Compound; Space group; System; Method; Remark; Result; observed
NiCuAl₃; P3m1; at 2.5 GPa; DFT-PBEsol; -; mean density of states in a window of roughly ±0.2 eV centred on E_F 0.196 states/eV per atom; -
Pt₅HgP; P4/mmm; -; AM05; -; mean density of states in a window of roughly ±0.2 eV centred on E_F 0.453 states/eV per atom; -
α-WSi₂; -; -1.2% uniaxial strain along [110]; DFT-PBEsol; -; "mean density of states in a window of roughly ±0.2 eV centred on E_F 0.086 states/eV per atom; strain energy 2.936 meV/atom; tension-positive uniaxial stress -5.897 GPa"; -
RuSi₂; Fm3̄m; -; AM05+SOC; -; "mean density of states in a window of roughly ±0.2 eV centred on E_F 0.754 states/eV per atom; mean carrier speed at the Fermi energy 5.473 10⁵ m/s"; -
MnCoPdNi; Pmmm; -; DFT-PBE; doubtful; mean density of states in a window of roughly ±0.2 eV centred on E_F 1.081 states/eV per atom; -
W3Mo2; Fmmm; -2% biaxial strain in the (001) plane; SCAN; -; mean density of states in a window of roughly ±0.2 eV centred on E_F 0.483 states/eV per atom; -
fcc Ti; -; -; optB88-vdW; -; "mean density of states in a window of roughly ±0.2 eV centred on E_F 1.710 states/eV per atom; mean carrier speed at the Fermi energy 3.501 10⁵ m/s; Hill-averaged shear modulus G_H 35.88 GPa; polycrystalline Young's modulus (Hill) 97.27 GPa; energy relative to hcp 58.22 meV/atom; Poisson's ratio from the Hill-averaged bulk and shear moduli 0.355"; "Ti (P63/mmc): Poisson's ratio 0.321 (293 K); Ti (phase not stated): shear modulus 44 GPa (298 K, from measured Young's modulus and Poisson's ratio, impulse excitation); Ti (α, hcp, P63/mmc): Young's modulus 116 GPa (annealed)"
Ga3P2As; P-3m1; -; DFT (r2SCAN); -; mean density of states in a window of roughly ±0.2 eV centred on E_F 0.415 states/eV per atom; -